Computed values

When TiN(100) with one Ti at 4.2 Å depth replaced by W is calculated with rev-vdW-DF2, the minimum W–Ti interatomic distance is 2.91 Å.